DFT results

According to r2SCAN meta-GGA, tetragonal intermetallic Hf2TiRh9 (P4/mmm, no. 123) has an elastic constant C11 of 360 GPa, an elastic constant C12 of 185 GPa, an elastic constant C13 of 186 GPa, an elastic constant C33 of 358 GPa, an elastic constant C44 of 164 GPa and an elastic constant C66 of 166 GPa.

According to r2SCAN meta-GGA, hexagonal intermetallic Sc3PdGa5 (P-62m, no. 189) has an elastic constant C11 of 187 GPa, an elastic constant C12 of 56.8 GPa, an elastic constant C13 of 71.0 GPa, an elastic constant C33 of 184 GPa and an elastic constant C44 of 87.1 GPa.

At the r2SCAN meta-GGA level, orthorhombic BaZnZr2N4 (barium zinc zirconium nitride) (Cmcm, no. 63) shows an elastic constant C11 of 343 GPa, an elastic constant C12 of 80.4 GPa, an elastic constant C13 of 81.1 GPa, an elastic constant C22 of 324 GPa, an elastic constant C23 of 89.3 GPa and an elastic constant C33 of 296 GPa.

According to r2SCAN meta-GGA, tetragonal intermetallic PdAuZn2 (P4/mmm, no. 123) has an elastic constant C11 of 199 GPa, an elastic constant C12 of 99.8 GPa, an elastic constant C13 of 145 GPa, an elastic constant C33 of 154 GPa, an elastic constant C44 of 69.2 GPa and an elastic constant C66 of 14.4 GPa.

According to r²SCAN+U, KNiAl2(PO4)3·2H2O (C2/c) has an elastic constant C11 of 143 GPa, an elastic constant C12 of 44.7 GPa, an elastic constant C13 of 54.9 GPa, an elastic constant C22 of 127 GPa, an elastic constant C23 of 76.5 GPa and an elastic constant C33 of 150 GPa.

According to r2SCAN meta-GGA, monoclinic intermetallic Au5Zn2Ga2 (C2/m, no. 12) has an elastic constant C46 of -10.5 GPa.

At the r2SCAN meta-GGA level, Pd8BiP2 (C2/m) shows an elastic constant C46 of -6.1 GPa.

At the r²SCAN+U level, triclinic Cr2Ti3Sb(PO4)6 (P1, no. 1) shows an elastic constant C11 of 123 GPa, an elastic constant C12 of 55.5 GPa, an elastic constant C13 of 62.3 GPa, an elastic constant C22 of 142 GPa, an elastic constant C23 of 66.4 GPa and an elastic constant C33 of 164 GPa.

At the r²SCAN+rVV10 level, monoclinic Nb2PtSe2S4 (C2/m, no. 12) shows an elastic constant C11 of 44.5 GPa, an elastic constant C12 of 12.8 GPa, an elastic constant C13 of 22.6 GPa, an elastic constant C22 of 171 GPa, an elastic constant C23 of 35.8 GPa and an elastic constant C33 of 176 GPa.

According to r2SCAN meta-GGA, rhombohedral intermetallic Sc4Cu2GaAl (R-3m, no. 166) has an elastic constant C11 of 162 GPa, an elastic constant C12 of 61.5 GPa, an elastic constant C13 of 48.3 GPa, an elastic constant C33 of 162 GPa, an elastic constant C44 of 38.0 GPa and an elastic constant C14 of -13.5 GPa.

At the r2SCAN meta-GGA level, monoclinic intermetallic Mg3Ag2Ga4 (C2/m, no. 12) shows an elastic constant C11 of 94.7 GPa, an elastic constant C12 of 54.7 GPa, an elastic constant C13 of 58.4 GPa, an elastic constant C22 of 121 GPa, an elastic constant C23 of 47.6 GPa and an elastic constant C33 of 80.6 GPa.

According to r2SCAN meta-GGA, hexagonal intermetallic TmIrSn (P-62m, no. 189) has an elastic constant C11 of 213 GPa, an elastic constant C12 of 98.9 GPa, an elastic constant C13 of 117 GPa, an elastic constant C33 of 144 GPa and an elastic constant C44 of 63.7 GPa.